DFT results

With DFT-PBEsol, we obtain for neutral antisite W on the vanadium sublattice in VW2MoSi8 (P4/mmm) (cell size N_atoms = 48) a density of states N(E) averaged over approximately E_F ± 0.4 eV of 0.213 states/eV per atom.